First-principles data

We ran r2SCAN meta-GGA on Zr3IrAu2Al3 (#189) and found that its incompressibility is 153 GPa.

We ran r²SCAN+U on Ba2YFeO5 (P21/c) and found that its incompressibility is 79 GPa.

When SrCa4Zn (#123) is calculated with r2SCAN meta-GGA, the incompressibility is 20 GPa.

When V2MnNi9 (#123) is calculated with r2SCAN meta-GGA, the incompressibility is 218 GPa.

We ran r2SCAN meta-GGA on Mg4InSn5 (#123) and found that its incompressibility is 47 GPa.

When NaBaRhH6 (#216) is calculated with r2SCAN meta-GGA, the incompressibility is 35 GPa.

When CrMnCuAu (#119) is calculated with r2SCAN meta-GGA, the incompressibility is 122 GPa.

We ran r2SCAN meta-GGA on Ba3YBi2O9 (P-3m1) and found that its incompressibility is 124 GPa.

We ran r2SCAN meta-GGA on MnPtZnGa (#119) and found that its incompressibility is 144 GPa.

When Fe6NiGe (#12) is calculated with r2SCAN meta-GGA, the incompressibility is 164 GPa.

When NiPS (#14) is calculated with r2SCAN meta-GGA, the incompressibility is 94 GPa.

We ran r2SCAN meta-GGA on YSc2MgO (#123) and found that its incompressibility is 83 GPa.

We ran r2SCAN meta-GGA on Rh4Zn2GaGe (P4/mmm) and found that its incompressibility is 212 GPa.

We ran r2SCAN meta-GGA on Y3Mg3Rh2Ir (#189) and found that its incompressibility is 90 GPa.

When MnTiSe4 (#12) is calculated with r²SCAN+rVV10, the incompressibility is 35 GPa.

When V3WTe7Se (#160) is calculated with r²SCAN+rVV10, the incompressibility is 38 GPa.